Computed values

Sn₅Cu₆ (space group C2/c), η′-phase structure, axes b < c < a, β = 98°, in shear on (110) along [1-10], other stresses relaxed / DFT-r2SCAN / separation of the copper–tin neighbours most extended by the load when sheared to 17.5% strain 3.383 Å / separation of the copper–tin neighbours most extended by the load when sheared to 19.2% strain 3.489 Å / separation of the copper–tin neighbours most extended by the load when sheared to 21% strain 3.605 Å